{"formula": "TaSi₅Ge₆", "sg": "P4̄m2", "case": "neutral point defect Taᵢ, 24-atom cell", "xc": "DFT (PBEsol)", "density of states within about 0.4 eV of the Fermi energy [states/eV per atom]": 0.372}
{"formula": "HFeSe2", "sg": "Pnnm", "case": "Mg substituting for Fe, under +0.8% of biaxial strain in the (001) plane (on the ordered crystal's own axes), 25% Mg", "xc": "r2SCAN meta-GGA", "remark": "doubtful: the average over energy may be far from the value at the Fermi level itself, and can even change the other way", "density of states within about 0.4 eV of the Fermi energy [states/eV per atom]": 0.360, "DOS spin polarization near E_F [%]": -19.40}
{"formula": "Ti₃TaSi₄", "sg": "Pmmm", "xc": "r2SCAN meta-GGA", "density of states within about 0.4 eV of the Fermi energy [states/eV per atom]": 0.545}
{"formula": "LaIr3B2", "sg": "P6/mmm", "xc": "optB88-vdW", "density of states within about 0.4 eV of the Fermi energy [states/eV per atom]": 0.393}
{"formula": "PtSrGe₃", "sg": "I4mm", "case": "point defect Ca_Sr, 20% Ca", "xc": "r2SCAN meta-GGA", "density of states within about 0.4 eV of the Fermi energy [states/eV per atom]": 0.296}
{"formula": "Ti6InAlC2", "sg": "P4/mmm", "xc": "r2SCAN meta-GGA", "density of states within about 0.4 eV of the Fermi energy [states/eV per atom]": 0.642}
{"formula": "epsilon-FeSi-type nickel monosilicide", "case": "point defect As_Si, 1 in 16", "xc": "DFT (PBE)", "remark": "doubtful: the average over energy may be far from the value at the Fermi level itself, and can even change the other way", "density of states within about 0.4 eV of the Fermi energy [states/eV per atom]": 0.385}
{"formula": "SnCd₆Sb", "sg": "P4/mmm", "xc": "PBE+D3(BJ)", "density of states within about 0.4 eV of the Fermi energy [states/eV per atom]": 0.398}